Calculated properties

A H interstitial (Hᵢ) in SrZnH₄ in I4₁/a was studied in r2SCAN, against HSE06's band edges, where its defect's deepest level, from the nearer band edge equals 1.06 eV, its defect's donor level, below the conduction-band bottom equals 1.06 eV and its interstitial hydrogen's acceptor level above the valence-band top equals 2.53 eV.